First-principles data

[DFT (LDA)] triclinic Sn3GeRuP4 in P1 (remark: doubtful: it includes the strain energy of another functional's geometry): mixing energy relative to Ge4RuP4 and Sn4RuP4 in the P1 structure = 23.77 meV per atom
[DFT-r2SCAN] orthorhombic TiGa in Cmcm: mean atomic volume = 15.9 Å³ per atom